Simulation summary

| Crystal | Space group | Functional | Result |
|---|---|---|---|
| AuIr$_2$S$_4$ | Fd$\bar{3}$m | r2SCAN | density of states at the Fermi level with spin-orbit coupling 0.63 per eV per atom |
| Pd2Ag6Au | P42/mnm | r2SCAN | density of states at the Fermi level with spin-orbit coupling 0.33 per eV per atom |
| SrIrCuAl$_5$ | Imm2 | r2SCAN | density of states at the Fermi level with spin-orbit coupling 0.28 per eV per atom |
| La$_5$IrAg$_2$ | Pbam | r2SCAN | density of states at the Fermi level with spin-orbit coupling 1.03 per eV per atom |
| BaPt$_2$GaGe | P4/nmm | r2SCAN | density of states at the Fermi level with spin-orbit coupling 0.60 per eV per atom |
| Ir$_2$AuZn$_8$ | Cmmm | r2SCAN | density of states at the Fermi level with spin-orbit coupling 0.35 per eV per atom |
| Th$_7$Os$_3$ | P6$_3$mc | r2SCAN | density of states at the Fermi level with spin-orbit coupling 0.87 per eV per atom |
| SrAg$_2$GeTe$_4$ | I222 | r²SCAN+rVV10 | density of states at the Fermi level with spin-orbit coupling 0.05 per eV per atom |
| Zr$_5$Ga$_2$Sn | I4/mcm | r2SCAN | density of states at the Fermi level with spin-orbit coupling 0.69 per eV per atom |
| Ca2AuZn4Si3 | P-4m2 | r2SCAN | density of states at the Fermi level with spin-orbit coupling 0.23 per eV per atom |
| Sc$_3$NiIr$_2$Sn$_3$ | P$\bar{6}$2m | r2SCAN | density of states at the Fermi level with spin-orbit coupling 0.20 per eV per atom |
| HfAu | P4/nmm | r2SCAN | density of states at the Fermi level with spin-orbit coupling 0.48 per eV per atom |
| LuOs$_2$Al$_{10}$ | Cmcm | r2SCAN | density of states at the Fermi level with spin-orbit coupling 0.27 per eV per atom; cohesive energy with SOC 4.76 eV/atom |
| Hf$_3$B$_4$ | Immm | r2SCAN | density of states at the Fermi level with spin-orbit coupling 0.24 per eV per atom; cohesive energy with SOC 7.03 eV/atom |
| Nb$_2$V$_4$W$_3$ | P$\bar{3}$m1 | r2SCAN | density of states at the Fermi level with spin-orbit coupling 1.17 per eV per atom; cohesive energy with SOC 6.02 eV/atom |
| SrPt2In5 | Immm | r2SCAN | density of states at the Fermi level with spin-orbit coupling 0.28 per eV per atom |
| Sc$_4$Sn$_3$ | I$\bar{4}$3d | r2SCAN | density of states at the Fermi level with spin-orbit coupling 0.18 per eV per atom |
| Ba$_7$Ag$_2$Au$_2$ | Imm2 | r2SCAN | density of states at the Fermi level with spin-orbit coupling 0.85 per eV per atom |
| Ag$_3$Sn | I4/mmm | r2SCAN | density of states at the Fermi level with spin-orbit coupling 0.30 per eV per atom |
| filled skutterudite CaRu$_4$Sb$_{12}$ | - | r2SCAN | density of states at the Fermi level with spin-orbit coupling 0.45 per eV per atom |
| Mn$_2$Ni$_3$Pt$_3$ | Pmmm | r2SCAN | density of states at the Fermi level with spin-orbit coupling 0.54 per eV per atom; cohesive energy with SOC 4.84 eV/atom |
| Ac3Zn2MnO9 | P-3m1 | r²SCAN+U | density of states at the Fermi level with spin-orbit coupling 0.10 per eV per atom |
| Zr$_3$Nb$_2$Sn$_3$ | P6$_3$/mcm | r2SCAN | density of states at the Fermi level with spin-orbit coupling 0.67 per eV per atom |
| Ba$_3$Pt$_2$Au$_3$ | Cmcm | r2SCAN | density of states at the Fermi level with spin-orbit coupling 0.23 per eV per atom |
| Ba$_2$AgTe$_4$ | P$\bar{4}$m2 | r²SCAN+rVV10 | density of states at the Fermi level with spin-orbit coupling 0.31 per eV per atom |
| PdCu$_5$Au$_6$ | Immm | r2SCAN | density of states at the Fermi level with spin-orbit coupling 0.29 per eV per atom |
| La$_4$PtSn$_8$ | Pmm2 | r2SCAN | density of states at the Fermi level with spin-orbit coupling 0.36 per eV per atom |
| La3Pt2Al4 | C2/m | r2SCAN | density of states at the Fermi level with spin-orbit coupling 0.76 per eV per atom; cohesive energy with SOC 4.89 eV/atom |
| In$_2$GaSn$_3$ | C2/m | r2SCAN | density of states at the Fermi level with spin-orbit coupling 0.45 per eV per atom |
| VWMo | Amm2 | r2SCAN | density of states at the Fermi level with spin-orbit coupling 0.43 per eV per atom |
| FeRh9Pt2 | P4/mmm | r2SCAN | density of states at the Fermi level with spin-orbit coupling 1.21 per eV per atom; cohesive energy with SOC 5.23 eV/atom |
| CaBiFe2O6 | I4mm | r²SCAN+U | density of states at the Fermi level with spin-orbit coupling 0.07 per eV per atom |